Calculated properties

Calculations on orthorhombic Al3Cu2NiScY2 in Amm2 with r2SCAN yield an average Y Bader charge of 1.58 e, an average Sc Bader charge of 1.54 e, an average Ni Bader charge of -2.80 e, an average Cu Bader charge of -1.73 e and an average Al Bader charge of 0.52 e.
With r2SCAN, we obtain for Ba2AgO2Cl2 in I4/mmm a λ_dip (reflectance) of 730 nm and a reflectivity at the bottom of the spectral dip of 5 %.